Simulation summary

Compound	Symmetry	System	Theory	Result
Y4SiAs2Se	I-4m2, No. 119	(100)-oriented surface, 11.5 Å thick film	LDA	density of states N(E) averaged over approximately E_F ± 0.2 eV 0.190 states/eV per atom
La2PdGe2	C2/m	-	r²SCAN	density of states N(E) averaged over approximately E_F ± 0.2 eV 0.501 states/eV per atom
manganese zinc carbide Mn2ZnC	-	(11-20) slab, thickness ≈ 8 Å, indices referred to the ordered cell, Fe substituted for the outermost Mn	r²SCAN	density of states N(E) averaged over approximately E_F ± 0.2 eV 0.464 states/eV per atom; spin polarisation in the vicinity of the Fermi level -29.10 %; largest atomic spin magnetic moment 2.481 μB
intermetallic Ru2PtNiAl4	P4/mmm, No. 123	-	rev-vdW-DF2	density of states N(E) averaged over approximately E_F ± 0.2 eV 0.277 states/eV per atom
Sc3SiN	P4/mbm	(100) surface, 6.0 Å film	HSE06	density of states N(E) averaged over approximately E_F ± 0.2 eV 0.544 states/eV per atom
HfTiZnGa	I-4m2	(100) surface, 4.1 Å film	r²SCAN	density of states N(E) averaged over approximately E_F ± 0.2 eV 1.835 states/eV per atom
zirconium sulfide Zr2S3	R-3, No. 148	(11-20)-oriented surface, 6.1 Å thick film	r2SCAN+SOC	density of states N(E) averaged over approximately E_F ± 0.2 eV 0.352 states/eV per atom
intermetallic RhPd4Ni4	I4/mmm, No. 139	(110)-oriented surface, 11.2 Å thick film	WC	density of states N(E) averaged over approximately E_F ± 0.2 eV 1.458 states/eV per atom; largest atomic spin magnetic moment 0.941 μB